DFT-PBE predicts that a neutral Ti-site vacancy in ordered Zr0.5Ti0.5N (R-3m) (28-atom cell) has a DOS within ~0.4 eV of EF of 0.296 states/eV per atom. DFT (LDA) predicts that SiWO4 (P-4m2) has a DOS within ~0.4 eV of EF of 0.403 states/eV per atom. DFT-PBEsol gives a neutral Re-site vacancy in WReO6 (P4/mmm) (32-atom cell) (remark: doubtful) a DOS within ~0.4 eV of EF of 0.436 states/eV per atom. DFT-r2SCAN gives a neutral C-site vacancy (next to 2 Ta and 4 Ti) in TiTaC (Imma) (24-atom cell) a DOS within ~0.4 eV of EF of 0.659 states/eV per atom. DFT-PBEsol predicts that AlBP2 (C2/m) has a DOS within ~0.4 eV of EF of 0.096 states/eV per atom. DFT-PBE gives TiCoGa5 (P4/mmm) a DOS within ~0.4 eV of EF of 0.444 states/eV per atom. DFT-PBEsol gives F replacing N (site 3 of 3) in Ti3CN2 (P-1) (1 in 12) a DOS within ~0.4 eV of EF of 0.350 states/eV per atom. DFT-PBE predicts that a neutral Ni-site vacancy in Co3NiSi4 (R3) (32-atom cell) has a DOS within ~0.4 eV of EF of 0.363 states/eV per atom. DFT-PBE predicts that InGaSn4P2 (P-6m2) has a DOS within ~0.4 eV of EF of 0.457 states/eV per atom. DFT-PBEsol predicts that Pb replacing Al in fluorite-type PtAl2 (1 in 16) has a DOS within ~0.4 eV of EF of 0.387 states/eV per atom. DFT-PBEsol predicts that rock-salt TaC (Fm-3m) (remark: doubtful) has a DOS within ~0.4 eV of EF of 0.304 states/eV per atom. DFT-PBEsol predicts that Sn replacing As (site 2 of 2) in NbMoAs2 (P-3m1) (1 in 16) has a DOS within ~0.4 eV of EF of 0.477 states/eV per atom. DFT-r2SCAN gives Ba3TaTi2O9 (P-3m1) a DOS within ~0.4 eV of EF of 0.210 states/eV per atom. PW91 gives neutral Ru on the Ta site in TaRuN (P4/nmm) (24-atom cell) a DOS within ~0.4 eV of EF of 0.736 states/eV per atom. r²SCAN+rVV10 predicts that neutral Pt on the S site in Pt3S2Se4 (C2/m) (27-atom cell) has a DOS within ~0.4 eV of EF of 0.188 states/eV per atom. PBE+D3(BJ) predicts that a neutral S interstitial in NbPtSSe3 (P3m1) (24-atom cell) has a DOS within ~0.4 eV of EF of 0.344 states/eV per atom. PBE+D3(BJ) predicts that a neutral Mo-on-Ta antisite in TaMoS4 (P-6m2) (24-atom cell) has a DOS within ~0.4 eV of EF of 0.282 states/eV per atom. PBE+D3(BJ) gives Bi replacing Se (site 2 of 3) in Pt3SSe5 (R3) (5% Bi) a DOS within ~0.4 eV of EF of 0.253 states/eV per atom. vdW-DF2 gives Zn replacing Pd in PdCu3 (R-3m) (under -1% of biaxial strain in the (111) plane, 11.1% Zn) a DOS within ~0.4 eV of EF of 0.282 states/eV per atom. DFT-PBE gives a neutral Hf vacancy in HfNbC2 (Pmmn) (32-atom cell) a DOS within ~0.4 eV of EF of 0.269 states/eV per atom. DFT-PBEsol gives MoO2-type TcO2 a DOS within ~0.4 eV of EF of 0.512 states/eV per atom. DFT-PBE gives neutral B in an interstitial position in Pd (Fm-3m) (27-atom cell) (remark: doubtful) a DOS within ~0.4 eV of EF of 1.411 states/eV per atom. DFT-r2SCAN predicts that B substituting for N (next to 4 Nb and 2 Ta) in TaNbN2 (Imm2) (5% B) (remark: doubtful) has a DOS within ~0.4 eV of EF of 0.205 states/eV per atom. DFT-PBEsol gives Ge replacing C (site 1 of 4) in Ta5TiC6 (Cmmm) (16.7% Ge) a DOS within ~0.4 eV of EF of 0.327 states/eV per atom.